First-principles data

monoclinic hafnium dioxide (space group P2₁/c, no. 14), N_{O}–Liᵢ, charge -1, spin 1/2, on the O site with 4 Hf at a mean 2.20 Å, about C1 symmetry, nucleus: Hf with 7 O at 2.11 to 2.26 Å and 1 Li at 2.80 Å, with the most spin | r2SCAN on HSE06 geometries (remark: this charge is never the stable one) | ∫(ρ↑ − ρ↓) dV over the atom's Voronoi cell 0.216 electrons
3C-silicon carbide, Au_{Si} center, 3C polytype, charge -2, spin 1/2, about Cs symmetry, nucleus: Au with 4 C at 2.14 to 2.15 Å, part of the defect, 2.14 Å from the atom with the most spin | DFT-HSE06 | ∫(ρ↑ − ρ↓) dV over the atom's Voronoi cell 0.237 electrons | site-projected net spin of s character (PAW sphere) -0.005 electrons | p-orbital spin population in the atom's PAW sphere 0.076 electrons | d-projected spin magnetization within the atom's PAW sphere 0.143 electrons
HfZrO4 (space group Pc), W on Hf's site next to interstitial O, polar orthorhombic phase, Hf and Zr in alternate (001) planes, charge +1, spin 1/2, about C1 symmetry, nucleus: Zr with 8 O at 2.13 to 2.46 Å, 4.4 Å from the atom with the most spin | DFT-HSE06 (remark: this charge is never the stable one) | ∫(ρ↑ − ρ↓) dV over the atom's Voronoi cell 0.011 electrons | p-orbital spin population in the atom's PAW sphere 0.001 electrons | d-projected spin magnetization within the atom's PAW sphere 0.005 electrons
monoclinic ZrO2 (space group P21/c), Cl on O's site next to Si on Zr's site, charge 0, spin 1/2, on the O site with 3 Zr at a mean 2.09 Å, about C1 symmetry, nucleus: Si with 5 O at 1.72 to 1.86 Å and 1 Cl at 2.35 Å, part of the defect, 4.67 Å from the atom with the most spin | DD-PBE0 on HSE06 geometries (remark: this charge is never the stable one) | ∫(ρ↑ − ρ↓) dV over the atom's Voronoi cell 0.000 electrons
hexagonal La2O3 (space group P-3m1), Ni on La's site, charge 0, spin 3/2, about C3v symmetry, nucleus: Ni with 4 O at 1.86 to 1.94 Å, part of the defect and with the most spin | DD-PBE0 on HSE06 geometries | ∫(ρ↑ − ρ↓) dV over the atom's Voronoi cell 2.056 electrons
hafnon (hafnium orthosilicate), Si_{Hf}–Hᵢ, charge 0, spin 1/2, about C1 symmetry, nucleus: Si with 3 O at 1.68 to 1.74 Å, part of the defect and with the most spin | DD-PBE0 on HSE06 geometries (remark: this charge is never the stable one) | ∫(ρ↑ − ρ↓) dV over the atom's Voronoi cell 0.558 electrons